DFT results

Ga2Ag3Ca in No. 191, neutral N in an interstitial position (N_i), supercell size: 36 atoms, reference: pure elements by DFT (r2SCAN) → formation energy 0.24 eV
Y4As3Te in No. 47, neutral Te vacancy (V_Te), supercell size: 32 atoms, reference: pure elements by SOGGA (remark: doubtful: it includes the strain energy of another functional's geometry) → formation energy 3.58 eV
AgPt2Te3 in No. 164, neutral Te self-interstitial (Te_i), supercell size: 36 atoms, reference: pure elements by DFT-PBEsol (remark: doubtful: a label or description may not fit the structure that was computed) → formation energy 0.45 eV
Ru3CuAl4 in P4/mmm, neutral O interstitial, 32-atom cell, from the pure elements by MACE-MPA-0 (machine-learned potential) → formation energy -0.78 eV
MoV in No. 227, neutral vanadium vacancy (Vac_V), V-rich environment, 32 atoms per supercell by PET-OMat-S (machine-learned potential) → formation energy 3.36 eV
PdPtGe in P4/nmm, neutral He interstitial, 24-atom cell, from the pure elements by DFT-PBEsol → formation energy 2.00 eV
SiO2 in No. 229, neutral O vacancy (V_O) (site 1 of 2), Si-rich environment, 24 atoms per supercell by DFT (LDA) (remark: doubtful: it includes the strain energy of another functional's geometry) → formation energy 1.63 eV
In3Sr9O2 in No. 164, neutral In vacancy (V_In) (site 1 of 2), supercell size: 28 atoms, reference: pure elements by DFT-PBEsol → formation energy 1.87 eV